According to B3LYP-D4/C-PCM with no outer waters, [WO₂(C₂H₂O₃)(OH)]− in water (distorted square pyramidal, singlet, ligand bound by 1 alcohol O and 1 carboxyl O; ligand, in any protonation state: glycolate) has a bond length between W and the ligand's alcohol O of 1.946 Å, a W–O(carboxyl) bond length of 2.133 Å, a minimum W=O(oxo) bond length of 1.740 Å, a longest bond from W to an oxo ligand of 1.745 Å and a W–OH bond length of 1.935 Å.
According to LAK on r2SCAN geometries, an O atom (of a hydroxyl; neighbours Ga at 1.89 Å (which has 4 O), Ga at 1.92 Å (4 O); H at 0.982 Å; 0.98 Å from the defect) at interstitial H (charge +1; as a hydroxyl; nearest metals Ga at 2.4 Å, Ga at 2.5 Å, Ga at 2.6 Å, Zn at 2.9 Å and Zn at 3.1 Å) in a-Ga-Zn-O (cation ratio Ga:Zn = 1:1) (remark: such values missed their lab check; a learned potential made the glass; includes a lasting rearrangement of the glass) has a ¹⁷O QCC (C_Q) of 6.91 MHz and an asymmetry parameter η of the electric field gradient tensor of 0.79.
At the r2SCAN level, Ar in an interstitial position in hexagonal titanium (P6₃/mmc) (most favorable position, Ar 6-fold coordinated by Ti) (remark: rough, from a coarse k-mesh) shows a relaxation volume of 20.4 Å3.
According to r2SCAN+rVV10, Zn/1T-HfS₂ monolayer (single adatom) (remark: this method missed its lab check on metal adatoms) has an energy change on adsorbing an isolated atom on the surface (negative if bound) of -0.182 eV.